DFT results

Calculations on a single Ru adatom on Au(111) under 3% of biaxial compression with r²SCAN+rVV10 (remark: not checked against measurements) yield a hopping diffusion barrier E<sub>hop</sub> along the lowest-barrier direction of 0.106 eV.

With rev-vdW-DF2, we obtain for the transition state for diffusion of F into the Si/Ti-terminated C54-TiSi2(131) surface (axes a < b < c, the most weakly bound atom of an adsorbed layer of 5.4 F atoms/nm² (4 per cell), with the others left on the surface, between its most stable site on the surface and that up to 2.15 Å deep) (remark: the saddle leads to a state with a displaced host atom) a lower of the two F vibrational frequencies perpendicular to the path (host atoms fixed) of 255 cm-1 and a vibrational wavenumber of F in the frozen host (upper of two modes normal to the path) of 431 cm-1.

Calculations on Ba-Mo co-doped m-HfO<sub>2</sub> (P21/c), 3.12 cat% Ba and 3.12 cat% Mo (fully relaxed Hf<sub>30</sub>BaMoO<sub>64</sub> supercell, one special quasi-random structure) with r²SCAN+rVV10 (remark: not checked against measurements) yield a pseudocubic lattice parameter, shortest axis of 5.110 Å, an intermediate edge length of the pseudocubic cell of 5.207 Å and a length of the longest pseudocubic cell edge of 5.248 Å.

Calculations on an O atom (bonded to 2 Ga and 1 Zn; 2.97 Å from the defect) at an O vacancy with one H 2.1 Å away (charge -1; as H on metal; the missing O was bonded to 1 Ga and 2 Zn; the metals nearest to the vacant site are Ga at 1.5 Å, Zn at 1.6 Å, Zn at 1.9 Å, Ga at 3.3 Å and Zn at 3.4 Å) in amorphous phase of In-Ga-Zn-O with 1:1:4 cation stoichiometry with r²SCAN (remark: such values missed their lab check; a learned potential made the glass; it may ionize in a larger cell; metals trap two of the electrons, and in HSE06 such forms are almost never as stable as charge +1) yield a ¹⁷O quadrupole coupling constant (C_Q) of 4.53 MHz and an EFG tensor asymmetry of 0.39.